Calculated properties

Q: What does r²SCAN+rVV10 give for a supported 6-atom Al cluster on adsorbate-free C54-TiSi2(001) (lowest-energy flat-lying configuration) (remark: the thin slab distorts; the surface is metastable, as it has a lower form)?
A: The shortest Al-Al distance in the cluster is 2.63 Å, the minimum distance to surface Si atoms is 2.50 Å, the cluster-projected net spin moment, Hirshfeld scheme is 0.0 μB and the cluster/support interaction energy with the isolated cluster kept at its adsorbed geometry (positive for attraction) is 13.09 eV.

Q: What does r²SCAN+rVV10 give for the Al_n cluster (n = 4) on silylated α-cristobalite SiO2(101) (OSiMe3 coverage 2.4 nm⁻², OH coverage 2.4 nm⁻²) (most stable structure that is 3D or stands on the surface) (remark: may include a change of the surface itself; an atom lies within the surface)?
A: The shortest Al-Al distance in the cluster is 2.47 Å, the minimum distance to surface O atoms is 1.95 Å, the cluster-projected net spin moment, Hirshfeld scheme is 0.0 μB and the cluster/support interaction energy with the isolated cluster kept at its adsorbed geometry (positive for attraction) is 0.98 eV.